Calculated properties

We ran AM05 on cubic Au1 Cu3 Sc4 (space group Im-3m, #229) (remark: doubtful: the cell and its end members may not have kept one structure) and found that its energy of mixing from ScAu and ScCu in the Pm-3m structure is 5.865 meV/atom.